First-principles data

r²SCAN run on Ca2LaSbO6 (space group P21/c), (001) surface, ending in O over Ca, from the bulk band edges finished: ionization potential = 4.9 eV